First-principles data

## clean TiN(100), reaction C4H10N* → C4H8 + NH2* at a full inhibitor layer of butylamine (bound by BuNH2 → C4H10N* + ½ H2; 5.6 per nm²), 1.78 nm² cell
transition-state theory on r2SCAN+rVV10 results
remark: this method missed its lab check on layers' densities and losses; with estimated vibrations
forward log10 A (A in s⁻¹, 250 °C): 12.6
log10 of the forward reaction rate constant in s⁻¹, T = 250 °C: -10.7